Computed values

TaAg₃S₃Se (No. 160) was studied in r2SCAN meta-GGA, where its lowest zone-center optical phonon frequency (negative if imaginary) equals 38.55 cm-1, its mean κ_lat (T = 300 K) equals 1.935 W/m·K, its lattice contribution to the thermal conductivity normal to the c axis at room temperature equals 1.882 W/m·K, its c-axis κ_lat at room temperature equals 2.043 W/m·K and its orientation-averaged phonon thermal conductivity at room temperature for isotopically pure material equals 1.939 W/m·K.
ordered In₀.₇₅Al₀.₂₅Sb (No. 115) was studied in HSE06 hybrid DFT, where its calculated E_gap equals 0.7 eV.